| Formula | Case | Functional | Remark | Log10 of the rate constant of crossing the barrier in s⁻¹ (from the adsorbed state, 1000 °C) |
|---|---|---|---|---|
| H-covered Si(001)-(2×1) with unrebonded SB step edges, apart from the reacting sites | reaction Ge2H6(g) → Ge2H5* + H* (dissociative adsorption) at two neighbouring atoms of a step's edge (bare Si and bare Si), 4.73 nm² slab cell | transition-state theory on HSE06-D3(BJ)//r²SCAN+rVV10 | r2SCAN+rVV10 missed its lab check on barriers; a barrierless path may exist; a spin crossing wasn't calculated | 12.1 |